First-principles data

Q: What does MS-B86bl give for a SnPd2P(100) slab in Pnma (thickness t = 13.8 Å)?
A: The work function φ is 4.26 eV.

Q: What does r2SCAN+rVV10 give for the (001) surface of NbRhNi2 in Pmmn (9.2 Å film)?
A: The work function φ is 4.67 eV.

Q: What does DFT-HSE06 give for a NiVGe(001) slab in Pnma (thickness t = 14.0 Å)?
A: The work function φ is 4.52 eV.

Q: What does optB88-vdW give for a HgGeSe(100) slab in P2_1/m (thickness t = 15.7 Å)?
A: The work function φ is 4.39 eV.

Q: What does BEEF-vdW give for the (100) surface of FeCoPt2 in I4/mmm (7.5 Å film)?
A: The work function φ is 5.14 eV.

Q: What does DFT-r2SCAN give for a GaZr3O(100) slab in Cmcm (thickness t = 3.5 Å)?
A: The work function φ is 3.50 eV.

Task: estimate the r2SCAN+D3(BJ) result for a 2D sheet of gold difluoride in Cmce (2-layer-thick film).
Answer: work function φ 6.23 eV

Task: estimate the r2SCAN+SOC result for an Au2RhBa5(100) slab in Pbam (thickness t = 9.0 Å).
Answer: work function φ 2.33 eV